## PtS2 (space group #164), freestanding sheet, 3L
LAK results
ionization energy: 5.73 eV

## NbW2S6 (space group #8)
PBE+D3(BJ) results
density of states within about 0.2 eV of the Fermi level: 0.330 states/eV per atom